| formula | case | functional | remark | ΔE_seg (reference: most stable solute site in bulk Cu, negative = segregation favored) [eV] |
|---|---|---|---|---|
| Ru grain-boundary diffusion in fcc Cu along the Σ5 (310)[001] symmetric tilt boundary | - | PBEsol | the same calculation in r2SCAN missed its lab check | -0.24 |
| interphase-boundary diffusion of F along the coincidence-matched Cu(111)/Ru(0001) interface | near-coincidence match 13:12, rotated through 16.1°, Ru layer strained in plane by -2.7% and -2.7% | PBEsol | the same calculation in r2SCAN missed its lab check; an idealized interface | -0.49 |
| Pd atom migration along the coincidence-matched Cu(111)/TiN(111) heterointerface with N-terminated TiN | domain-matched at 4:3 surface unit cells, 30° twist, TiN carrying strains of -2.4% and -2.4% | PBEsol | the same calculation in r2SCAN missed its lab check; an idealized interface | -0.02 |